Calculated properties

With EAM (force field), we obtain for PtNi2Cu3(11-20) surface (P-6m2) (3.9 Å thick film) an E_surf of 2.1 J/m^2.
Calculations on Fe2Co3Ni2(1 0 0) surface (C2/m) (3.8 Å thick film) with EAM (force field) yield an E_surf of 2.1 J/m^2.
Calculations on Zr2Co2Sn(1 1 0) surface (Cmmm) (14.9 Å thick film) with LDA (remark: doubtful: it includes the strain energy of another functional's geometry) yield an E_surf of 2.0 J/m^2.
With PET-MAD-S 1.6 (machine-learned potential), we obtain for BaCaZnAs2(0 1 0) surface (Cmc2_1) (8.5 Å thick film) an E_surf of 0.7 J/m^2.